First-principles data

## Si₄O₅N₂-on-silicon system with (001) substrate orientation, Si atom (bonded to 1 O at 1.62 Å, 1 F at 1.66 Å and 2 Si at 2.31 to 2.35 Å; bonded to the added F; 1.1 Å into the Si from the interface) at a regular Si-Si bond with added F (charge +1; 0.9 Å into the Si from the interface) in a stack
r²SCAN ΔSCF on HSE06 geometries results
remark: atoms' shifts narrowly missed their lab check; one small model of the interface; the frozen core made Si's shifts 12% too large in test molecules
XPS binding-energy shift of Si 2p from the same atom's defect-free value: 1.50 eV